| Compound | Space group | System | Method | Remark | Result |
|---|---|---|---|---|---|
| rhombohedral YOF | R-3m | S on F's site | r2SCAN with HSE06 band edges | an unsure finite-size correction; the host's gap may be too narrow; this method missed its lab check | transition level ε(1+/5+) measured from the VBM 1.90 eV; transition level ε(1+/5+) measured down from the CBM 4.74 eV |
| low-density non-crystalline InGaZnO4 (mass density 5.24 g/cm³) | - | O atom (bonded to 3 Ga at 1.82 to 1.90 Å), non-defective cell, melt-quench realization 6 | r2SCAN with semicore states | such values missed their lab check; a learned potential made the glass | ¹⁷O QCC (C_Q) 5.44 MHz |
| bare TiN(100) | - | reaction [C2H6N]* + Ru(tmm)(CO)3 → [C2H6N]Ru(tmm)(CO)2* + CO (Ru(tmm)(CO)3 = tricarbonyl(trimethylenemethane)ruthenium) at a full inhibitor layer of bis(dimethylamino)dimethylsilane (bound by SiMe2(NMe2)2 → SiC4H12N* + C2H6N*; 1.1 per nm²), 1.78 nm² cell, gas at 10 Pa | transition-state theory on optB88-vdW//r2SCAN+rVV10 | not checked against measurements; its electronic state is in doubt; with estimated vibrations | Arrhenius activation energy for reaction from the adsorbed state (250 °C) 1.63 eV; lg(k/s⁻¹) for the reaction starting from the adsorbed state, 250 °C -2.7; log10 of the reaction probability per impingement at T = 250 °C -18.6 |
| an O vacancy with added H near the interface of amorphous SiO2 on amorphous InGaZnO4 (model 2) | - | 0.5 Å into the amorphous SiO2 from interface 2 | r²SCAN | one site in one model; includes a wider rearrangement of the stack; the passivant doesn't stay bonded at the defect; its depth differs with its charge; not checked against measurements | passivation reaction energy at the midgap Fermi level of amorphous InGaZnO4, chemical potential set by H2 molecules (negative if exothermic) -1.30 eV |
| CH3OH* + F* → CH3O* + HF* step on the (111) surface of Rh | - | - | harmonic transition-state theory on rev-vdW-DF2 | this method missed its lab check on barriers; a lower minimum lies just before the saddle | log10 k_fwd (s⁻¹ per site, unit coverages) at 200 °C 12.7; log10 k_fwd (s⁻¹ per site, unit coverages) at 300 °C 12.8; log10 k_fwd (s⁻¹ per site, unit coverages) at 400 °C 12.8 |
| gas-phase dissociation VCp2 → VCp + Cp | - | - | ωB97M-V//ωB97X-D3(BJ) | not checked against measurements | dissociation energy at 0 K 5.13 eV |
| Cl/Ru(0001) with 7.9 Cl atoms nm⁻² adsorbed on the originally clean surface | - | cell area 0.76 nm² | r2SCAN+rVV10 | - | mean QTAIM (Bader) atomic charge of added Cl bonded to 2 Ru -0.46 e; average Cl–Ru distance for added Cl with 2 bonded Ru neighbours 2.447 angstrom |
| amorphous SiO2 surface with an OH density of 4.1 nm⁻² | - | tricarbonyl(cycloheptatriene)molybdenum adsorbed on a full inhibitor layer of acetic acid (bound by AcOH + OH* → C2H3O2* + H2O; 3.4 per nm²), supercell area of 1.45 nm² | HSE06-D3(BJ)//r2SCAN+rVV10 | not checked against measurements; one patch of a glass that a learned potential made; the slab has a lower form | energy change on adsorption of the intact molecule (negative if bound) -0.78 eV |
| a-In–Ga–Zn–O with cation ratio In:Ga:Zn = 2:2:1 | - | O atom (bonded to 2 In, 1 Ga and 1 Zn at 1.96 to 2.25 Å), non-defective cell, melt-quench realization 3 | LAK on r2SCAN geometries | such values missed their lab check; a learned potential made the glass | ¹⁷O QCC (C_Q) 3.35 MHz |
| surface reaction NH2CH2CH2NH_ads → NH2CH2CH2N_ads + H_ads on NiAl(110), Al/Ni termination | - | - | rev-vdW-DF2 | - | TS N···H distance (bond cleavage) 1.40 angstrom; imaginary frequency of the transition state (magnitude, rigid slab) 1197 cm-1; net QTAIM charge on the adsorbate in the transition state -1.19 e; ΔZPE‡ (forward) -0.19 eV |
| H-terminated Si(100)-(2×1) with one H per dimer atom | - | reaction Si-H* + SiH2I2 → Si-SiH2I* + HI (ligand exchange on a hydrogen-ended surface), surface supercell of 1.18 nm² | transition-state theory on HSE06-D3(BJ)//r2SCAN+rVV10 | not checked against measurements | log₁₀ of the first-order rate constant for reaction from the adsorbed state, in s⁻¹, at 300 °C 0.7; log₁₀ of the first-order rate constant for reaction from the adsorbed state, in s⁻¹, at 400 °C 2.5 |
| Cu interstitial in a-MgAl2O4 | - | Fermi level at the middle of the band gap | DD-PBE0 on r2SCAN geometries | not checked against measurements; a learned potential made the glass | energetically favored charge state 1 e |